crystal; case; functional; remark; Arrhenius activation energy referenced to the adsorbed state at 250 °C [eV]; log10 of the forward rate constant from the adsorbed state (s⁻¹) at 250 °C; log10 of the reaction probability at 250 °C
amorphous Si3N4 film surface with NH2 and NH site densities of 4.3 and 4.3 nm⁻², respectively; reaction Ru(C6H6)(chd) → Ru(C6H6)* + chd (Ru(C6H6)(chd) = (benzene)(1,3-cyclohexadiene)ruthenium), 1.16 nm² supercell, gas pressure 10 Pa; transition-state theory on optB88-vdW//r²SCAN+rVV10; "r2SCAN+rVV10 missed its lab check on sticking probabilities; a lower path may exist; an upper limit; from a constrained structure, not a true saddle; its edge-sharing tetrahedra may be unusually reactive; one patch of a glass that a learned potential made; the slab has a lower form; with estimated vibrations"; 2.44; -10.2; -19.2